DFT results

compound & space group & case & theory & electron band mass [m₀] & measured \\
\hline
In3AlP4 & P3m1 & - & PBE & 0.09 & - \\
TiWO5 & Pmn21 & -1.5% biaxial strain in the (100) plane & PBE & 0.66 & - \\
monoclinic HgZn5S6 & Pm, No. 6 & with the lattice vectors of HgZn5Se6 & rSCAN & 0.14 & - \\
rhombohedral Mg2SnSiO6 & R3, No. 146 & - & r²SCAN+rVV10 & 0.40 & - \\
InGaS2 & - & sheet, +1% uniaxial strain along a shortest lattice vector, other dimensions held & GLLB-SC & 0.27 & - \\
ZnSnF6 & Pm & +1% biaxial strain in the (100) plane & PBE+D3(BJ) & 0.48 & - \\
TiO2 & P3221 & +0.8% biaxial strain in the (0001) plane & GFN1-xTB (tight binding) & 1.98 & unstrained TiO2 (anatase, I41/amd): electron mass = 1 m_e (approximate) \\
rhombohedral Ag2TaNbO6 & R3, No. 146 & under biaxial strain of +2.4% in the (0001) plane & PBE & 0.73 & - \\